Calculations on the Al-N pair (Al_{Hf}–N_{O}) in monoclinic HfO2 [P2_1/c, no. 14] (charge +3, spin 1/2, on the O site with 3 Hf at a mean 2.08 Å, about C1 symmetry, nucleus: O with 1 N at 1.30 Å and 2 Hf at 2.16 to 2.38 Å, 1.3 Å from the atom with the most spin) with DD-PBE0 on HSE06 geometries yield a ¹⁷O A_iso of -23.1 MHz, an A_dip(¹⁷O) (A∥ = A_iso + 2A_dip) of -42.3 MHz, a ¹⁷O NQCC of -11.6 MHz and a net spin within the atom's Voronoi cell of 0.236 electrons.
Calculations on the Mg-vacancy pair (Mg_{Si}–V_{O}) in α-quartz SiO2 (charge +1, spin 1/2, about C1 symmetry, nucleus: O with 2 Si at 1.59 to 1.61 Å, 2.56 Å from the atom with the most spin) with PBEsol on HSE06 geometries (remark: HSE06, which gave the structure, may spread the hole too far) yield a ¹⁷O A_iso of -3.27 MHz, an A_dip(¹⁷O) (A∥ = A_iso + 2A_dip) of -7.78 MHz, a ¹⁷O NQCC of -4.57 MHz and a net spin within the atom's Voronoi cell of 0.045 electrons.
With HSE06, we obtain for a Sn-on-Al substitution (Sn_{Al}) in α-Al2O3 (charge 0, spin 1/2, about C3 symmetry, nucleus: O with 3 Al at 1.85 to 1.97 Å and 1 Sn at 2.21 Å, 2.21 Å from the atom with the most spin, mean of 3 alike) (remark: this charge is never the stable one) a ¹⁷O A_iso of -31.5 MHz, an A_dip(¹⁷O) (A∥ = A_iso + 2A_dip) of -5.45 MHz, a ¹⁷O NQCC of 2.26 MHz, a η of 0.71, a net spin within the atom's Voronoi cell of 0.034 electrons and a l = 0 projected spin population in the atom's PAW sphere of 0.004 electrons.